Simulation summary

Calculations on Th2ZrO6 in P-3m1 with PBEsol yield an average electron effective mass of 1.53 mₑ.

With N12, we obtain for monoclinic C6H5N3OSe in P2_1 (6 GPa) an average electron effective mass of 3.90 mₑ.

With PBEsol, we obtain for HgB2GeO6 in R-3 (-2.25% biaxial strain in the (11-20) plane, other dimensions held) an average electron effective mass of 0.49 mₑ.

Calculations on paratellurite (O2Te) with HSE06 yield an average electron effective mass of 0.94 mₑ.

With r²SCAN, we obtain for orthorhombic Al4As3P in Amm2 (with the lattice vectors of Ga4PAs3) an average electron effective mass of 0.31 mₑ.

Calculations on monoclinic C5FeTe5 in C2/c with LDA yield an average electron effective mass of 2.69 mₑ.

With HSE06+D3, we obtain for trigonal S6SnZr2 in P-3m1 ((0001) plane strained biaxially by -3.6%, remaining dimensions unchanged) an average electron effective mass of 0.50 mₑ.

With r²SCAN+rVV10, we obtain for Mg4Bi2O in I4/mmm (remark: doubtful: the gap is so narrow that the bands may be inverted) an average electron effective mass of 0.22 mₑ.

Calculations on monoclinic Cl3NaSn in Pm with r²SCAN yield an average electron effective mass of 0.88 mₑ.

Calculations on orthorhombic AuCs3Ge4 in Pmmn with r²SCAN yield an average electron effective mass of 0.69 mₑ.

With N12, we obtain for rhombohedral Al4B3N6P in R3m (remark: doubtful: the gap is so narrow that the bands may be inverted) an average electron effective mass of 0.53 mₑ.

Calculations on chalcopyrite CuGaTe2 in I-42d (uniaxial strain ε = +1% along [110]) with GLLB-SC yield an average electron effective mass of 0.07 mₑ.